Computed values

- monoclinic AuSc2GeTe5 (space group P2/m, no. 10): HSE06 theoretical smallest direct gap 0.91 eV
- rhombohedral Tl3SbS3 (space group R3m, no. 160): HSE06 theoretical smallest direct gap 1.93 eV
- cubic Li6CaBr8 (space group Fm-3m, no. 225): HSE06 theoretical smallest direct gap 5.99 eV
- Dy3WO6(BO3) (space group P63): HSE06 (remark: 4f levels left out) theoretical smallest direct gap 4.95 eV